DFT results

HSE06 on r2SCAN geometries gives an O atom (bonded to 1 In, 1 Ga and 2 Zn; to 1 In, 1 Ga and 1 Zn without the defect; 3.95 Å from the defect) at an O vacancy (charge +2; the missing O was bonded to 1 In and 3 Zn; nearest metals Zn at 2.1 Å, In at 2.2 Å, Zn at 2.7 Å, Zn at 2.8 Å and Ga at 3.3 Å) in a-InGaZnO$_4$ (low density, 5.53 g/cc) (remark: such values missed their lab check; a learned potential made the glass) a C_Q(¹⁷O) of -2.83 MHz.